r²SCAN+rVV10 run on ZnIn2Te2Se2 [C2] (remark: without LO-TO splitting) finished: maximum zone-center phonon frequency (no LO-TO splitting) = 201 cm^-1